Al2CS (space group R3m) by DFT-r2SCAN -> calculated VBM–CBM gap 1.2 eV
Mo4Se5S3 (space group Cm), sheet, 1 layer by HSE06@PBE -> calculated VBM–CBM gap 2.0 eV